Calculated properties

We ran r2SCAN+rVV10 on Fe2Mn2Ni5Pt in P4mm (-0.5% uniaxial strain parallel to [001]) and found that its total magnetic moment per atom is 1.75 μ_B/atom.
We ran DFT-PBEsol on HfAu2 in I4/mmm and found that its atomic volume is 17.9 Å³ per atom.
When B7N6Sb in I-4m2 is calculated with GFN1-xTB (tight binding), the calculated electronic band gap is 0.00 eV.
We ran DFT-PBEsol on Al3GaSb4 in Cm (remark: doubtful) and found that its low-frequency dielectric constant is 14.8.